compound & system & functional & remark & shortest tungsten-molybdenum distance [Å] & Bader partial charge on the W solute [e] & extra boundary-normal displacement of the grains compared with the clean boundary (positive = expansion) [Å] \\
\hline
W at the Σ9 (114)[1-10] symmetric tilt grain boundary in bcc Mo & substituting for Mo, 2.37 solute atoms per nm² & r²SCAN & the solute's site lies off the boundary plane & 2.69 & -0.13 & 0.01 \\